Crystal; Symmetry; Theory; Result
MoRu2IrO8; Pm, no. 6; DFT-r2SCAN; "mean distance from Ru to its 6 nearest neighbours 1.986 Å; mean distance from Mo to its 6 nearest neighbours 1.984 Å"
Ti4Ru2C3N3; Pm, no. 6; DFT-PBEsol; mean distance from Ru to its 6 nearest neighbours 2.138 Å
Mo2RuIrO8; P2/m, no. 10; DFT-r2SCAN; "mean distance from Ru to its 6 nearest neighbours 2.021 Å; mean distance from Mo to its 6 nearest neighbours 1.980 Å"